{"compound": "AuCu3-type In3Y", "space_group": "Pm-3m", "system": "neutral In vacancy (V_In), 32-atom cell, In-rich", "method": "PET-OMAD-S (machine-learned potential)", "defect formation energy [eV]": 1.0}
{"compound": "YLuO3", "space_group": "R32", "system": "neutral O vacancy (site 2 of 2), 30-atom cell, from the pure elements", "method": "MACE-MPA-0 (machine-learned potential)", "defect formation energy [eV]": 6.5}
{"compound": "PbSn2SeTe2", "space_group": "P3m1", "system": "neutral Sn vacancy (V_Sn) (next to 6 Te), 24-atom cell, from the pure elements", "method": "GGA-PBE", "remark": "doubtful: it includes the strain energy of another functional's geometry", "defect formation energy [eV]": 0.6}
{"compound": "Nb2CN", "space_group": "Imm2", "system": "neutral Nb vacancy, 32-atom cell, from the pure elements", "method": "GGA-PBE", "defect formation energy [eV]": 4.1}
{"compound": "AgScGe", "space_group": "P31m", "system": "neutral antisite Ag on the Ge sublattice (Ag_Ge) (next to 3 Ag and 6 Sc), 27-atom cell, from the pure elements", "method": "r2SCAN+D3(BJ)-ATM", "remark": "doubtful: it includes the strain energy of another functional's geometry", "defect formation energy [eV]": 2.3}
{"compound": "Hf3S5Se", "space_group": "P3m1", "system": "neutral Hf vacancy (site 2 of 3), 36-atom cell, from the pure elements", "method": "rev-vdW-DF2", "remark": "doubtful", "defect formation energy [eV]": 9.0}
{"compound": "Ga2InAs3", "space_group": "Cm", "system": "neutral Ga vacancy (V_Ga), 30-atom cell, from the pure elements", "method": "revPBE+D3", "remark": "doubtful: it includes the strain energy of another functional's geometry", "defect formation energy [eV]": 3.4}
{"compound": "PtZnGa2Al2", "space_group": "R3m", "system": "neutral Pt-on-Zn antisite, 24-atom cell, from the pure elements", "method": "GGA-PBE", "remark": "doubtful: it includes the strain energy of another functional's geometry", "defect formation energy [eV]": -2.5}